Simulation summary

Compound & Symmetry & System & Functional & Remark & Result & experiment \\
\hline
Ru2GdSi2 & I4/mmm & Ga dopant on a Si site, 10% Ga & DFT (PBEsol) & - & unit cell dimension a 4.159 Å; unit cell dimension c 9.565 Å; avg. dopant–NN distance (5 neighbors) 2.469 Å; change in cell volume per atom 0.768 % & - \\
CaCuO2 & P4/mmm & Ta substituting for Cu, 1 in 8 & PBEsol+DMFT & - & largest long-lived d-shell local moment in the paramagnetic state 0.547 μ_B; largest instantaneous d-shell magnetic moment 0.904 μ_B & - \\
NbCuCs2S4 & Fddd & - & DFT (PBEsol) & - & direction-averaged hole mass mh (harmonic mean) 1.879 m₀ & - \\
B2 osmium monosilicide & - & - & HSE12s & - & DOS within ~0.4 eV of EF 0.107 states/eV per atom & - \\
SnNiY & P31m & neutral Ni vacancy (next to 6 Sn and 3 Y), 27-atom cell & r²SCAN+rVV10 & - & DOS within ~0.4 eV of EF 0.482 states/eV per atom & - \\
PdPt2Ta & Pmmn & (1 0 0) slab, 13.6 Å film & PET-OMAD-S (machine-learned potential) & - & surface energy γ 2.04 J/m² & - \\
InZrTe & P4/nmm & Se dopant on a Te site, 1 in 8 & HSE06 hybrid DFT & - & DOS within ~0.4 eV of EF 0.411 states/eV per atom & - \\
PdAg2GaF6 & P-1 & (110) surface, 9.7 Å film & HSE06 hybrid DFT & doubtful: it includes the strain energy of another functional's geometry & surface energy γ 0.15 J/m² & - \\
Pt3Co8 & C2/m & - & r2SCAN meta-GGA & - & minimum interatomic distance 2.515 Å & - \\
iron(II) diphosphate & P2_1/c & - & r2SCAN meta-GGA & - & unit cell dimension a 4.508 Å; lattice parameter b 9.902 Å; unit cell dimension c 5.485 Å & - \\
ZnLaPO & P4/nmm & (1 0 0) slab, 8.0 Å film & HSE06 hybrid DFT & - & calculated Eg 2.05 eV & bulk ZnLaPO (P4/nmm): band gap 1.5 eV (approximate) \\
SrBa2S3 & - & (100)-oriented film, about 11 Å thick ({110} on the underlying cubic axes) & DFT (PBEsol) & - & electron affinity 2.12 eV & - \\